Simulation summary

r²SCAN+rVV10 gives the reaction Si-CH3 + H2O → Si-OH + CH4 of one molecule with one Si-CH3 bond in methyl-terminated OSG (SiCOH) with Me/Si ≈ 0.67 (Si₂₇C₁₈O₄₅H₅₄ cell) (scissile bond of 1.83 Å chosen to give a low-energy transition structure, attacked Si center bearing 3 O and 1 C, departing C bearing 3 H and 1 Si, angled 111°, 111° and 111° from that bond) (remark: this method missed its lab check on reaction energies; the glass is a bond-switching model) a free energy of reaction (each gas at 1 bar, with the by-product removed to the gas, 25 °C) of -1.06 eV, a free energy of reaction (each gas at 1 bar, with the by-product removed to the gas, 400 °C) of -0.95 eV and a free energy of reaction (each gas at 1 bar, with the by-product removed to the gas, 900 °C) of -0.79 eV.
r²SCAN+rVV10 predicts that the reaction Si-O + HF → Si-F + H-O of one molecule with one Si-O bond in Si₃₂P₄O₇₄ supercell representing PSG with Si/P = 8 (for one 1.6 Å Si–O bond chosen for its low-energy transition state, attacked Si coordinated by 4 O, leaving O by 2 Si, Si–O–Si angle 147°) (remark: this method missed its lab check on reaction energies; the glass is a bond-switching model; the molecule splits at another bond first) has a free energy of reaction (each gas at 1 bar, 25 °C) of 0.52 eV, a free energy of reaction (each gas at 1 bar, 400 °C) of 1.11 eV and a free energy of reaction (each gas at 1 bar, 900 °C) of 1.87 eV.